Simulation summary

Formula, Symmetry, System, Method, Remark, Result
elementary step *CNH₂ → *CNH + *H on tetragonal-phase MoSi₂(110) with mixed Mo/Si termination, -, -, RPBE//rev-vdW-DF2, not checked against measurements, ΔrE for separately adsorbed species 0.54 eV
silicon carbodiimide nitride, Aea2, substitutional Ta impurity at the C site (TaC), HSE06, "spin-orbit coupling matters here, and is left out; less sure for a partly filled d or f shell; the host's gap may be too narrow; this method missed its lab check", transition level ε(2+/1+) measured from the VBM 0.58 eV; transition level ε(2+/1+) measured down from the CBM 5.20 eV; transition level ε(1+/1-) measured from the VBM 3.22 eV; transition level ε(1+/1-) measured down from the CBM 2.56 eV
reaction SiH3N(CH3)2* → N(CH3)2* + SiH3* on Si-terminated IrSi(011) (axes b < a < c) precovered with 7.6 Cl per nm², -, 1.57 nm² surface supercell, harmonic transition-state theory on optB88-vdW//rev-vdW-DF2, "the same calculation in rev-vdW-DF2 missed its lab check on clean surfaces' barriers; the layer rearranges into a higher form than its reference, and a lower one may exist; may be too fast, as any rise to the separated fragments isn't counted", "base-10 logarithm of the reaction probability per incident gas molecule at 300 °C, if not blocked by the layer -19.5"
"m-HfO₂(-111), bare before treatment, with S on O sites at 0.8 nm⁻²", -, "recoil ejection of S from the surface, S recoil perpendicular to and away from the surface, outermost site, 3 S–Hf surface bonds, cell area 1.31 nm², 0 K", r2SCAN+rVV10 on r2SCAN geometries, not checked against measurements, energy to remove a neutral S atom to infinity without relaxation 8.03 eV
single Fe adatom at an A step (with a square microfacet) of Cu(111), -, -, transition-state theory on r2SCAN+rVV10, this method missed its lab check on barriers, edge-diffusion jump rate per path along the base of the step at 25 °C 6.2e+07 s⁻¹; edge-diffusion jump rate per path along the base of the step at 100 °C 5.4e+08 s⁻¹; edge-diffusion jump rate per path along the base of the step at 250 °C 6.4e+09 s⁻¹; edge-diffusion jump rate per path along the base of the step at 400 °C 2.5e+10 s⁻¹
ferroelectric o-phase (Pca21) Hf₀.₅Zr₀.₅O₂ (001) layer between two grounded O-terminated RuO₂ (100) contacts, -, "8 cation planes thick, ordered alloy, rutile RuO2 strained to fit the film, abrupt single-domain model, polarization counted from cubic fluorite, with 1/2 O removed and 1/2 N added for each outermost cation at its top interface, polarized away from the top interface, at the interface that the polarization points away from", r2SCAN+rVV10, not checked against measurements; an electrode reconstructed, number of contacts per unit area between film N and electrode Ru atoms 3.8 per nm²; d_min(N_film–Ru_electrode) 1.66 Å; average N(film)–Ru(electrode) contact distance 1.89 Å; number of contacts per unit area between film O and electrode Ru atoms 5.0 per nm²; d_min(O_film–Ru_electrode) 1.98 Å; average O(film)–Ru(electrode) contact distance 2.05 Å
"0/−1 couple [Cu(C₄H₂O₄)(H₂O)₃]/[Cu(C₄H₂O₄)(H₂O)₂]⁻ in water, with H₂O released", -, "ligand, in any protonation state: maleate", ωB97M-V/C-PCM//B3LYP-D4 with no outer waters and a literature proton hydration energy, the same calculation in ωB97M-V/SMD missed its lab check, standard redox potential (vs. SHE) 0.18 V
Sn_4 on Si(100)-(2×1) fully terminated by H at one H per dimer atom, -, -, r2SCAN+rVV10, "this method missed its lab check; reactions weren't searched for, so a lower one may exist", ΔE (surface-bond-breaking vs lowest-energy intact configuration) -0.40 eV
cubic yttrium(III) oxide, Ia-3, "substitutional Ni impurity at the Y site (NiY), Y sublattice position coordinated by 6 O atoms, mean separation 2.28 Å, total spin magnetization 1 μB (charge state 0), 2 μB (charge state -1)", r2SCAN, this method missed its lab check, transition level ε(0/1-) measured from the VBM 1.17 eV; transition level ε(0/1-) measured down from the CBM 3.50 eV
hexagonal gallium(III) nitride, -, "Sc–N complex (Sc_Ga–Nᵢ), charge +1, spin 1, about Cs symmetry, nucleus: Ga with 4 N at 1.95 to 1.96 Å, 3.62 Å from the atom with the most spin", HSE06, -, ⁶⁹Ga quadrupole coupling constant 1.66 MHz; nuclear quadrupole coupling asymmetry η 0.42; net spin within the atom's Voronoi cell 0.000 electrons; integrated s spin density inside the atomic PAW sphere -0.001 electrons; atomic p spin population ρp (PAW sphere) -0.001 electrons
wet-etch step in which aqueous HF₂⁻ breaks the Si-O bond of the SiO₂ cluster model SiF₃-OSi(OH)₃, -, "1 extra explicit H2O, 1 M etchant, associative mechanism", PBE0-D3(BJ)/SMD//B3LYP-D4, "this method missed its lab check; with so few waters the separated reactants lie too high, so the etchant seems too reactive", "free energy of the pre-reaction complex with respect to the isolated reactants at 25 °C 1.3 kJ/mol; activation free energy from the separated reactants to the first transition state (Si–F bond formation) at 25 °C 9.3 kJ/mol; Gibbs free energy of the first intermediate (adduct) relative to the separated reactants at 25 °C -25.7 kJ/mol; free energy of the second transition state (Si–F bond formation and hydrogen transfer) with respect to the isolated reactants at 25 °C 7.0 kJ/mol; G(INT2, adduct) − G(separated reactants) at 25 °C -0.4 kJ/mol; G_rel of the 3rd TS (H transfer, T = 25 °C, zero at separated reactants) 18.4 kJ/mol"
gas-phase electron-impact dissociative ionization e + Cr(C₆H₆)(CO)₂ → Cr(CO)₂⁺ + C₆H₆ + 2e, -, -, ωB97M-V//ωB97X-D3(BJ), not checked against measurements; a ground state's spin is unsure, thermodynamic energy threshold E_thr at 0 K 7.35 eV